Calculated properties

We ran DFT (r2SCAN) on interstitial H (charge -1) in amorphous In-Ga-Zn-O (In:Ga:Zn = 1:3:2) (remark: not checked against measurements; a learned potential made the glass; with the core hole its sign may differ; some sites aren't minima in HSE06; some sites include a lasting rearrangement of the glass; most sites probably have a lower form) and found that its 1σ dispersion of the initial-state O 1s binding energy shift among 31 sites, averaged per site over O within 4 Å of the defect, relative to the same atoms without the defect is 0.09 eV.
We ran r2SCAN ΔSCF on an O atom (neighbours Zn at 1.97 Å (which has 4 O), Zn at 2.08 Å (5 O), In at 2.17 Å (6 O), Zn at 2.37 Å (4 O); 2.57 Å from the defect) at interstitial H (charge -1; as H on metal; nearest metals Zn at 1.6 Å, In at 1.8 Å, Zn at 2.3 Å, Zn at 3.3 Å and In at 3.4 Å) in amorphous ternary oxide containing indium and zinc in a mole ratio of 1 to 2 (remark: not checked against measurements; a learned potential made the glass; usually not the lowest form at this charge; without the cell's charged background, about 0.2 eV higher per unit of positive charge) and found that its ΔE_B(O 1s) with respect to the pristine-film O average is -0.66 eV.